{"formula": "GaAlBiSb", "sg": "Cc", "case": "+4.5% shear strain between [001] and [010]", "xc": "SOGGA", "softest optical mode frequency at q = 0 (negative if unstable) [cm^-1]": 37.20}
{"formula": "cubic CrAg3S4", "sg": "#215", "xc": "DFT-PBEsol", "softest optical mode frequency at q = 0 (negative if unstable) [cm^-1]": 40.90}